When a Zn atom (bonded to 5 O; 2.49 Å from the defect) at interstitial H (charge +1; as a hydroxyl; nearest metals Ga at 2.3 Å, Zn at 2.5 Å, Zn at 2.5 Å, In at 2.6 Å and Zn at 2.7 Å) in amorphous InGaZnO4 is calculated with r²SCAN (remark: such values missed their lab check; a learned potential made the glass), the ⁶⁷Zn quadrupolar coupling constant C_Q is 22.5 MHz and the electric field gradient asymmetry parameter is 0.79.
When a Zn atom (bonded to 4 O; 3.36 Å from the defect) at an O vacancy (charge +2; the missing O was bonded to 1 In, 1 Ga and 1 Zn; nearest metals In at 2.2 Å, Zn at 2.3 Å, Ga at 2.8 Å, Zn at 3.1 Å and Zn at 3.4 Å) in a-InGaZnO (In:Ga:Zn = 1:1:4) is calculated with HSE06 on r2SCAN geometries (remark: such values missed their lab check; a learned potential made the glass), the ⁶⁷Zn quadrupolar coupling constant C_Q is -14.7 MHz.